crystal & case & theory & remark & result \\
\hline
rutile cell of 8 TiO$_2$ formula units with 1 Ti replaced with B and 1 H inserted interstitially & most stable of the configurations considered, sp. gr. P1, a ≤ b (ideal rutile axes), single domain at 0 K, cell fixed at its stress-free shape and volume & DFT-LDA & the same calculation in r2SCAN+rVV10 missed its lab check; the cell is polar, so this may be a frozen ferroelectric's response; undoped rutile TiO2 comes out much too soft & dielectric constant along b between fields of ±1 MV/cm 81.8; b-axis induced polarization at E = 1 MV/cm (stiffer bias polarity) 7.11 μC/cm²; energy-storage density W at E = 1 MV/cm (E ∥ b, stiffer polarity) 3.54 J/cm³; induced polarization ΔP at E = 1 MV/cm in the more polarizable sense of b 7.19 μC/cm²; stored energy density at 1 MV/cm along the b axis for the softer field polarity 3.59 J/cm³ \\
perovskite CaZrO3 & (001) film at -2% biaxial strain, space group P21/m, pseudocubic axes a ≤ b, single domain at 0 K and fixed strain & DFT-LDA & not checked against measurements & effective dielectric constant perpendicular to the film plane over a ±1 MV/cm field range 33.7; through-thickness polarization induced by a 1 MV/cm field 2.90 μC/cm²; electrostatic energy density stored at 1 MV/cm along the film normal 1.45 J/cm³ \\
Ga-substituted rutile TiO$_2$ (8-f.u. supercell, 2 Ga_Ti, 1 oxygen vacancy) & lowest-energy ordering identified, epitaxial (001) film strained biaxially by +2%, P1, parent rutile axes with a ≤ b, single-domain state at T = 0 K, strain held fixed & GGA-PBEsol & the same calculation in r2SCAN+rVV10 missed its lab check; the cell is polar, so this may be a frozen ferroelectric's response; undoped rutile TiO2 comes out much too soft & effective dielectric constant perpendicular to the film plane over a ±1 MV/cm field range 55.1; out-of-plane induced polarization at 1 MV/cm (stiffer sense) 4.75 μC/cm²; out-of-plane W$_{st}$ at 1 MV/cm (stiffer field polarity) 2.36 J/cm³ \\
CaHfO$_3$ crystallized in a perovskite lattice & (001)-oriented film under 0% biaxial strain, space group P21/m, pseudocubic axes with a ≤ b, single domain, 0 K, constant strain & DFT-LDA & not checked against measurements; functionals give different space groups & effective dielectric constant perpendicular to the film plane over a ±1 MV/cm field range 23.9; through-thickness polarization induced by a 1 MV/cm field 2.03 μC/cm²; electrostatic energy density stored at 1 MV/cm along the film normal 1.02 J/cm³ \\
LaScO$_3$ crystallized in a perovskite lattice & (110)-oriented film under 0% biaxial strain, space group P-1, pseudocubic axes with a ≤ b, single domain, 0 K, constant strain & r²SCAN+rVV10 with PBEsol's Born charges and ε∞ & not checked against measurements & effective dielectric constant perpendicular to the film plane over a ±1 MV/cm field range 29.9; through-thickness polarization induced by a 1 MV/cm field 2.56 μC/cm²; electrostatic energy density stored at 1 MV/cm along the film normal 1.27 J/cm³ \\
Sr$_3$Hf$_2$O$_7$ in the Ruddlesden-Popper structure & stress-free, space group Cmc21, the ideal Ruddlesden-Popper cell's axes a ≤ b, single domain at 0 K and fixed strain & DFT-LDA & not checked against measurements & dielectric constant along b between fields of ±1 MV/cm 26.3; b-axis induced polarization at E = 1 MV/cm (stiffer bias polarity) 2.22 μC/cm²; energy-storage density W at E = 1 MV/cm (E ∥ b, stiffer polarity) 1.11 J/cm³; induced polarization ΔP at E = 1 MV/cm in the more polarizable sense of b 2.26 μC/cm²; stored energy density at 1 MV/cm along the b axis for the softer field polarity 1.13 J/cm³ \\
rutile TiO2 with 2 Al for Ti and 1 O vacancy in 8 formula units & lowest arrangement found, (001) film at +2% biaxial strain, space group Cm, the ideal rutile cell's axes a ≤ b, single domain at 0 K and fixed strain & r²SCAN+rVV10 with PBEsol's Born charges and ε∞ & this method missed its lab check; undoped rutile TiO2 comes out much too soft & effective dielectric constant perpendicular to the film plane over a ±1 MV/cm field range 72.1; out-of-plane induced polarization at 1 MV/cm (stiffer sense) 5.99 μC/cm²; out-of-plane W$_{st}$ at 1 MV/cm (stiffer field polarity) 2.87 J/cm³ \\
8-formula-unit SrTiO$_3$ perovskite supercell with 1 La substituted for Sr and 1 Ga for Ti & single stress-free SQS, space group P1, pseudocubic axes a ≤ b ≤ c, single-domain response at 0 K and constant strain & DFT-LDA & the same calculation in r2SCAN+rVV10 missed its lab check; functionals disagree on how polar it is; the cell is polar, so this may be a frozen ferroelectric's response; omits the quantum motion that keeps real SrTiO3 non-polar & dielectric constant along c between fields of ±1 MV/cm 144; induced polarization at 1 MV/cm in the stiffer direction along the c axis 11.89 μC/cm²; U$_{stored}$ (1 MV/cm, E ∥ c, stiffer polarity) 5.23 J/cm³; field-induced polarization at 1 MV/cm along c (softer field polarity) 13.38 μC/cm²; energy storage density at 1 MV/cm in the softer direction along the c axis 5.85 J/cm³ \\
anatase TiO2 with 1 Sc for Ti and 1 V for Ti in 16 formula units & lowest arrangement found, stress-free, space group P1, the ideal anatase cell's axes a ≤ b, single domain at 0 K and fixed strain & GGA-PBEsol & the same calculation in r2SCAN+rVV10 missed its lab check; the cell is polar, so this may be a frozen ferroelectric's response & relative permittivity ε$_r$ in the a direction from the D–E chord between ±1 MV/cm 63.9; a-axis polarisation induced by a field of 1 MV/cm in the less polarisable sense 5.55 μC/cm²; a-axis stored energy density U at 1 MV/cm for the stiffer polarity 2.69 J/cm³; P$_{ind}$ at 1 MV/cm along the more polarizable of +a and −a 5.58 μC/cm²; stored energy density ∫E dP from 0 to 1 MV/cm along a, in the softer sense 2.69 J/cm³ \\
(Ga, Mo) co-doped rutile TiO$_2$ with 2 Ga and 1 Mo on Ti sites in 8 formula units & T = 0 K, single domain, strain fixed at the zero-stress geometry, most favorable configuration found, SG Imm2, ideal rutile cell axes, a ≤ b & DFT-LDA & the same calculation in r2SCAN+rVV10 missed its lab check; the cell is polar, so this may be a frozen ferroelectric's response; undoped rutile TiO2 comes out much too soft & dielectric constant along b between fields of ±1 MV/cm 79.3; b-axis induced polarization at E = 1 MV/cm (stiffer bias polarity) 6.82 μC/cm²; energy-storage density W at E = 1 MV/cm (E ∥ b, stiffer polarity) 3.22 J/cm³; induced polarization ΔP at E = 1 MV/cm in the more polarizable sense of b 7.05 μC/cm²; stored energy density at 1 MV/cm along the b axis for the softer field polarity 3.37 J/cm³ \\
Al-substituted perovskite SrHfO$_3$ (1 Al_Hf + 1 H_i per 8 f.u.) & most favorable arrangement found, cell and ions relaxed, space group P1, pseudo-cubic axes with a ≤ b ≤ c, monodomain fixed-strain response at 0 K & GGA-PBEsol & not checked against measurements; the cell is polar, so this may be a frozen ferroelectric's response & dielectric constant along c between fields of ±1 MV/cm 33.9; c-axis induced polarization at E = 1 MV/cm 2.91 μC/cm²; stored energy density U under an electric field of 1 MV/cm along c 1.45 J/cm³ \\
anatase-phase TiO$_2$ in which 1 Sc and 1 V replace Ti atoms in a cell of 8 formula units & space group P-42m, lowest-energy configuration sampled, fully relaxed at zero pressure, a ≤ b in the parent anatase frame, single domain, strain held fixed, 0 K & r²SCAN+rVV10 with PBEsol's Born charges and ε∞ & this method missed its lab check & dielectric constant along b between fields of ±1 MV/cm 57.8; b-axis polarisation at 1 MV/cm relative to zero field 5.03 μC/cm²; energy storage density at 1 MV/cm along b 2.50 J/cm³ \\
MgO/BeO superlattice (rock salt, (001) orientation) & 5 and 1 cation planes in turn, stress-free, space group P21, pseudocubic axes a ≤ b, single domain at 0 K and fixed strain & r²SCAN+rVV10 with PBEsol's Born charges and ε∞ & not checked against measurements; functionals give different space groups; r2SCAN+rVV10 misses the rise in permittivity seen in real (Be,Mg)O films & relative permittivity perpendicular to the layers, evaluated between ±1 MV/cm 11.5; polarization change ΔP$_⊥$ under 1 MV/cm applied normal to the layers 0.93 μC/cm²; stored energy density U at 1 MV/cm along the stacking direction 0.46 J/cm³ \\
rutile TiO2 with 2 Al for Ti and 1 O vacancy in 16 formula units & lowest arrangement found, (101) film strained 50% of the way to the lattice of RuO2, space group P1, the ideal rutile cell's axes, single domain at 0 K and fixed strain & r²SCAN+rVV10 with PBEsol's Born charges and ε∞ & this method missed its lab check; the rutile cell can't hold a distortion that may lower it; for one orientation of the dopants; the cell is polar, so this may be a frozen ferroelectric's response; undoped rutile TiO2 comes out much too soft & effective dielectric constant perpendicular to the film plane over a ±1 MV/cm field range 181; out-of-plane induced polarization at 1 MV/cm (stiffer sense) 15.09 μC/cm²; out-of-plane W$_{st}$ at 1 MV/cm (stiffer field polarity) 5.75 J/cm³ \\
Sr$_4$Ti$_3$O$_{10}$ in the Ruddlesden-Popper structure & (001) film clamped to the lattice of SrVO3, space group Cmce, the ideal Ruddlesden-Popper cell's axes a ≤ b, single domain at 0 K and fixed strain & GGA-PBEsol & the same calculation in r2SCAN+rVV10 missed its lab check & effective dielectric constant perpendicular to the film plane over a ±1 MV/cm field range 53.5; through-thickness polarization induced by a 1 MV/cm field 4.65 μC/cm²; electrostatic energy density stored at 1 MV/cm along the film normal 2.30 J/cm³ \\
anatase TiO2 with 1 Y for Ti and 1 F for O in 16 formula units & lowest arrangement found, stress-free, space group Pm, the ideal anatase cell's axes a ≤ b, single domain at 0 K and fixed strain & r²SCAN+rVV10 with PBEsol's Born charges and ε∞ & this method missed its lab check; seems to include a switch that may be irreversible; the cell is polar, so this may be a frozen ferroelectric's response & dielectric constant along b between fields of ±1 MV/cm 88.7; b-axis induced polarization at E = 1 MV/cm (stiffer bias polarity) 5.33 μC/cm²; energy-storage density W at E = 1 MV/cm (E ∥ b, stiffer polarity) 2.60 J/cm³; induced polarization ΔP at E = 1 MV/cm in the more polarizable sense of b 10.21 μC/cm²; stored energy density at 1 MV/cm along the b axis for the softer field polarity 3.00 J/cm³ \\
TiO$_2$/GeO$_2$ superlattice (rutile phase, (110) stacking) & 1 and 3 cation planes in turn, stress-free, space group Pmm2, the ideal rutile cell's axes a ≤ b, single domain at 0 K and fixed strain & DFT-LDA & the same calculation in r2SCAN+rVV10 missed its lab check; functionals disagree on whether it's polar; the cell is polar, so this may be a frozen ferroelectric's response; undoped rutile TiO2 comes out much too soft & relative permittivity perpendicular to the layers, evaluated between ±1 MV/cm 18.8; polarization change ΔP$_⊥$ under 1 MV/cm applied normal to the layers 1.57 μC/cm²; stored energy density U at 1 MV/cm along the stacking direction 0.79 J/cm³ \\
perovskite SrTiO3 & (111) film clamped to the lattice of LaNiO3, space group C2/m, pseudocubic axes a ≤ b ≤ c, single domain at 0 K and fixed strain & r²SCAN+rVV10 with PBEsol's Born charges and ε∞ & this method missed its lab check; omits the quantum motion that keeps real SrTiO3 non-polar & effective dielectric constant perpendicular to the film plane over a ±1 MV/cm field range 216; through-thickness polarization induced by a 1 MV/cm field 19.06 μC/cm²; electrostatic energy density stored at 1 MV/cm along the film normal 7.39 J/cm³ \\
perovskite BaTiO3 with 1 Si for Ti in 8 formula units & stress-free, space group Cm, pseudocubic axes a ≤ b ≤ c, single domain at 0 K and fixed strain & GGA-PBEsol & the same calculation in r2SCAN+rVV10 missed its lab check; functionals give different space groups; seems to include a switch that may be irreversible; the cell is polar, so this may be a frozen ferroelectric's response & dielectric constant along b between fields of ±1 MV/cm 212; b-axis induced polarization at E = 1 MV/cm (stiffer bias polarity) 7.12 μC/cm²; energy-storage density W at E = 1 MV/cm (E ∥ b, stiffer polarity) 3.04 J/cm³; induced polarization ΔP at E = 1 MV/cm in the more polarizable sense of b 30.16 μC/cm²; stored energy density at 1 MV/cm along the b axis for the softer field polarity 4.59 J/cm³ \\
anatase-phase TiO$_2$ with 1 Mg substituted for Ti and 2 H inserted interstitially in a cell of 8 formula units & lowest-energy config. found, stress = 0, SG P1, ideal anatase axes, a ≤ b, single domain, const. strain, T = 0 K & r²SCAN+rVV10 with PBEsol's Born charges and ε∞ & this method missed its lab check & dielectric constant along b between fields of ±1 MV/cm 61.8; b-axis induced polarization at E = 1 MV/cm (stiffer bias polarity) 4.90 μC/cm²; energy-storage density W at E = 1 MV/cm (E ∥ b, stiffer polarity) 2.33 J/cm³; induced polarization ΔP at E = 1 MV/cm in the more polarizable sense of b 5.87 μC/cm²; stored energy density at 1 MV/cm along the b axis for the softer field polarity 2.86 J/cm³ \\
rutile TiO$_2$ with 1 Ti replaced by Si in a supercell of 8 formula units & single-domain (101) thin film with in-plane lattice fixed to that of RuO$_2$, P-1 structure, axes as in undistorted rutile, 0 K, constant-strain conditions & r²SCAN+rVV10 with PBEsol's Born charges and ε∞ & this method missed its lab check; undoped rutile TiO2 comes out much too soft & effective dielectric constant perpendicular to the film plane over a ±1 MV/cm field range 106; through-thickness polarization induced by a 1 MV/cm field 9.30 μC/cm²; electrostatic energy density stored at 1 MV/cm along the film normal 4.61 J/cm³ \\
a (001) superlattice of rock-salt MgO and BeO & 7 and 1 cation planes in turn, stress-free, space group Pmc21, pseudocubic axes a ≤ b, single domain at 0 K and fixed strain & DFT-LDA & not checked against measurements; functionals give different space groups; r2SCAN+rVV10 misses the rise in permittivity seen in real (Be,Mg)O films & relative permittivity perpendicular to the layers, evaluated between ±1 MV/cm 14.7; polarization change ΔP$_⊥$ under 1 MV/cm applied normal to the layers 1.21 μC/cm²; stored energy density U at 1 MV/cm along the stacking direction 0.61 J/cm³ \\
(Al, F) co-doped rutile TiO$_2$ with 2 Al replacing Ti and 2 F replacing O in 8 formula units & lowest-energy configuration found, relaxed at zero stress, space group Cm, ideal rutile axes a ≤ b, single domain, clamped, 0 K & DFT-LDA & the same calculation in r2SCAN+rVV10 missed its lab check; undoped rutile TiO2 comes out much too soft & dielectric constant along c between fields of ±1 MV/cm 66.6; induced polarization at 1 MV/cm in the stiffer direction along the c axis 5.58 μC/cm²; U$_{stored}$ (1 MV/cm, E ∥ c, stiffer polarity) 2.71 J/cm³; field-induced polarization at 1 MV/cm along c (softer field polarity) 6.05 μC/cm²; energy storage density at 1 MV/cm in the softer direction along the c axis 3.03 J/cm³ \\
SrTiO$_3$ perovskite with 2 Y on Ti sites and 1 oxygen vacancy per 8 f.u. & most favorable arrangement found, cell and ions relaxed, space group P1, pseudo-cubic axes with a ≤ b ≤ c, monodomain fixed-strain response at 0 K & DFT-LDA & the same calculation in r2SCAN+rVV10 missed its lab check; the cell is polar, so this may be a frozen ferroelectric's response; omits the quantum motion that keeps real SrTiO3 non-polar & relative permittivity ε$_r$ in the a direction from the D–E chord between ±1 MV/cm 50.6; a-axis polarisation induced by a field of 1 MV/cm in the less polarisable sense 3.28 μC/cm²; a-axis stored energy density U at 1 MV/cm for the stiffer polarity 1.59 J/cm³; P$_{ind}$ at 1 MV/cm along the more polarizable of +a and −a 5.51 μC/cm²; stored energy density ∫E dP from 0 to 1 MV/cm along a, in the softer sense 3.30 J/cm³ \\